Calculated properties

Q: What does GGA-PBEsol give for the m-HfO2(-111)-supported In_5 cluster (bare support) (unreacted with the surface) (remark: the same calculation in r2SCAN+rVV10 missed its lab check; a larger cell may hold a lower, longer shape; the flat form isn't level)?
A: The energy of the heaped or upright form less the flat-lying form is 0.36 eV.